According to r²SCAN molecular dynamics, the recoil ejection of SiH from the surface of Si(111), with one H on each top Si atom (kick 50° from the outward normal at a random open azimuth to the group SiH as a whole, which has 3 Si-Si bonds to the surface and whose Si lies 1.50 Å below the highest atom, 1.15 nm² cell at 0 K, one trajectory after a recoil of 10.3 eV) has a maximum restoring force on SiH of 2.75 eV/Å, a Δz(SiH) at peak force of 1.05 angstrom, a polar angle of the SiH flight direction upon escape from the surface of 79 degrees, a lateral center-of-mass kinetic energy of SiH upon detachment from the surface of 1.73 eV, a rovibrational kinetic energy of SiH as it clears the surface of 0.01 eV and a total kinetic energy of the slab atoms at the moment the SiH comes clear of 1.05 eV. At the HISS level, a Hf–vacancy defect pair (HfIn–VGa) in InGaZnO4 (space group P2/m) (cation-ordered model, 6-fold O-coordinated In site, mean neighbour distance 2.19 Å, spin moment 2 μB at charge 0 and 1 μB at charge -1) (remark: one charge is never the lowest (negative U); this method missed its lab check) shows a (−1/0) thermodynamic transition level above the valence band edge of 1.65 eV and a (−1/0) thermodynamic transition level below the conduction band edge of 2.39 eV. According to GGA-PBEsol, Sc/Cl co-substituted polar orthorhombic Hf0.5Zr0.5O2, Sc at 6.25% of the cation sublattice and Cl at 3.12% of the anion sublattice (zero stress, single Hf15Zr15Sc2O62Cl2 SQS, single domain, axis 1 ∥ long axis, axis 3 ∥ P (fluorite reference)) (remark: not checked against measurements) has a stiffness coefficient C44 of 80 GPa, a stiffness coefficient C55 of 82 GPa and a stiffness coefficient C66 of 117 GPa. At the HSE06 on r²SCAN geometries level, an O atom (bonded to 2 Ga and 1 Zn; 3.13 Å from the defect) at an O vacancy (charge +2; the missing O was bonded to 3 Ga; nearest metals Ga at 1.7 Å, Ga at 2.4 Å, Ga at 2.7 Å, Ga at 2.9 Å and Ga at 3.2 Å) in amorphous GaZnO_x (Ga/Zn = 5/1) (remark: such values missed their lab check; a learned potential made the glass) shows a ¹⁷O C_Q of 6.43 MHz. According to rev-vdW-DF2, the reaction SiHCl3* → SiCl3* + H* on Si-terminated Mo3Si(110) precovered with 5.9 I per nm² (1.35 nm² cell) (remark: this method missed its lab check on clean surfaces' barriers; the barrier may be too high, as the path starts above the reactants' lowest state; the layer rearranges into a higher form than its reference, and a lower one may exist) has an intrinsic activation energy of the surface step, from the adsorbed reactant of 1.61 eV and a transition-state energy referenced to the vapour-phase reactant of 1.31 eV. According to RPBE on r²SCAN geometries, Zr on Al's site in RhAl (space group Pm-3m) (remark: not checked against measurements) has a dissolution energy of Zr with elemental bulk Zr and Al as reference states of 0.92 eV. At the rev-vdW-DF2//r²SCAN+rVV10 level, the ligand transfer F* + Hacac → acac* + HF, which hands acac to a top Si atom (originally bonded to 3 N and 1 F) on F/NH-terminated β-Si3N4(0001) (6.0 F/nm², 6.0 NH/nm²) (1.50 nm² surface cell) (remark: r2SCAN+rVV10 missed its lab check on barriers) shows an Ea from the adsorbed state of 1.95 eV, a transition-state energy relative to the separated reactants of 1.49 eV, a barrier for the reverse step, starting from the adsorbed products of 1.10 eV and an overall energy barrier, desorption included (largest energy rise from any state to any later state) of 1.95 eV. According to r²SCAN, Sn-substituted R3m InGaZnO4 (Zn-site fraction 6.25%, dopant density 7.7×10²⁰ cm⁻³) (crystal with separate Ga and Zn layers, neutral dopants in a periodic supercell, undoped r2SCAN lattice parameters, without SOC) (remark: the same calculation in HSE06 missed its lab check; the Fermi level is uncertain) has an EF − EV of 3.047 eV and an optical band gap widening of 1.325 eV.